When La on Sr's site in SrIn2Se4 (space group Fddd) (site 8a at 0.12 0.12 0.12) is calculated with r²SCAN+rVV10 with HSE06 band edges (remark: further charges may be stable), the unpaired electrons (charge +1) is 0.00 and the unpaired electrons (charge 0) is 1.
When a H interstitial defect in silica (space group I$\bar{4}$2d) is calculated with r²SCAN with HSE06 band edges, the unpaired electrons (charge +1) is 0.00, the unpaired electrons (charge 0) is 1 and the unpaired electrons (charge -1) is 0.00.
We ran r²SCAN+rVV10 with HSE06 band edges on a Zn-on-Se antisite defect in MgZnSe$_2$ (space group P3m1) (site 1a at 0 0 0.62) (remark: further charges may be stable) and found that its unpaired electrons (charge +2) is 0.00, its unpaired electrons (charge +1) is 1, its unpaired electrons (charge 0) is 0.00 and its unpaired electrons (charge -1) is 1.
We ran r²SCAN with HSE06 band edges on O replacing Bi in cubic antiperovskite Ca$_3$BiN and found that its unpaired electrons (charge +1) is 0.00 and its unpaired electrons (charge 0) is 1.
When N replacing Se in cristobalite-like germanium diselenide (space group I$\bar{4}$2d) is calculated with r²SCAN+rVV10 with HSE06 band edges (remark: further charges may be stable), the unpaired electrons (charge 0) is 1 and the unpaired electrons (charge -1) is 0.00.
We ran r²SCAN with HSE06 band edges on vanadium replacing Zr in zirconia (space group P4$_2$/nmc) (remark: further charges may be stable) and found that its unpaired electrons (charge +1) is 0.00, its unpaired electrons (charge 0) is 1, its unpaired electrons (charge -1) is 2 and its unpaired electrons (charge -2) is 3.
We ran r²SCAN with HSE06 band edges on Al on C's site in MgB12C2 (space group Imma) and found that its unpaired electrons (charge +3) is 0.00, its unpaired electrons (charge +2) is 1, its unpaired electrons (charge +1) is 0.00 and its unpaired electrons (charge -1) is 0.00.
We ran r²SCAN with HSE06 band edges on interstitial O in AlTaO4 (space group C2/m) (remark: further charges may be stable) and found that its unpaired electrons (charge +2) is 0.00, its unpaired electrons (charge +1) is 1, its unpaired electrons (charge 0) is 0.00 and its unpaired electrons (charge -2) is 0.00.
We ran r²SCAN with HSE06 band edges on a Si vacancy in Ca$_4$SiN$_4$ (space group P2$_1$/c) and found that its unpaired electrons (charge -2) is 0.00.
We ran r²SCAN with HSE06 band edges on Mo replacing vanadium in K$_3$VO$_3$S (space group P2$_1$/m) (remark: further charges may be stable) and found that its unpaired electrons (charge +1) is 0.00 and its unpaired electrons (charge 0) is 1.
We ran r²SCAN with HSE06 band edges on an As-on-Ga antisite defect in luzonite Ga$_3$AlAs$_4$ (remark: further charges may be stable) and found that its unpaired electrons (charge +2) is 0.00, its unpaired electrons (charge +1) is 1 and its unpaired electrons (charge 0) is 0.00.
When C replacing N in LiBeN (space group P2$_1$/c) is calculated with r²SCAN with HSE06 band edges, the unpaired electrons (charge +1) is 2, the unpaired electrons (charge 0) is 1 and the unpaired electrons (charge -1) is 0.00.